Computed values

Task: estimate the DFT (PBE) result for SnTe (Fm-3m) (on the lattice of GeTe) (remark: doubtful).
Answer: N(E) within ~0.2 eV of EF 0.042 states/eV per atom

Q: What does DFT-LDA give for Fe3IrNiPt (P4mm, No. 99) (remark: not the ground state)?
A: The N(E) within ~0.2 eV of EF is 1.226 states/eV per atom, the near-EF spin polarization is -42.44 % and the max. atomic spin moment ms is 2.880 μ_B.

Task: estimate the DFT-LDA result for TaSnS4 (P2/m).
Answer: N(E) within ~0.2 eV of EF 0.410 states/eV per atom

Task: estimate the DFT (PBEsol) result for NbTa3Si4 (Pmm2) (on the lattice of ZrTa3Si4).
Answer: N(E) within ~0.2 eV of EF 0.413 states/eV per atom